First-principles data

At the r2SCAN+rVV10 level, LiSnI3 [Imm2] (remark: or more) shows an electron effective mass in the heaviest direction of 50 m₀.
At the r2SCAN+rVV10 level, LaIn$_{2}$I$_{5}$ [P2$_{1}$/m] (remark: or more) shows an electron effective mass in the heaviest direction of 50 m₀.
According to r2SCAN+rVV10, NbVO5 [Cmcm] (remark: or more) has an electron effective mass in the heaviest direction of 50 m₀ and an effective hole mass m$_{h}$* along the direction of largest mass of 50 m₀.
At the r2SCAN+rVV10 level, LiCrTeSe [R3m] (remark: or more) shows an electron effective mass in the heaviest direction of 50 m₀.
At the DFT-r2SCAN level, CsPb$_{2}$Ta$_{3}$O$_{10}$ [P4/mmm] (remark: or more) shows an electron effective mass in the heaviest direction of 50 m₀ and an effective hole mass m$_{h}$* along the direction of largest mass of 50 m₀.
According to r2SCAN+rVV10, CsCrI$_{3}$ [C2/c] (remark: or more) has an electron effective mass in the heaviest direction of 50 m₀.
At the DFT-r2SCAN level, LiCrSe$_{2}$ [R$\bar{3}$m] (remark: or more) shows an electron effective mass in the heaviest direction of 50 m₀.
According to DFT-r2SCAN, YOBr [R$\bar{3}$m] (remark: or more) has an electron effective mass in the heaviest direction of 50 m₀.
According to r2SCAN+D4, LiGe2Cl3 [P-3m1] (remark: or more) has an electron effective mass in the heaviest direction of 50 m₀ and an effective hole mass m$_{h}$* along the direction of largest mass of 50 m₀.
At the r2SCAN+rVV10 level, Bi3O2S3 [I4/mmm] (remark: or more) shows an electron effective mass in the heaviest direction of 50 m₀ and an effective hole mass m$_{h}$* along the direction of largest mass of 50 m₀.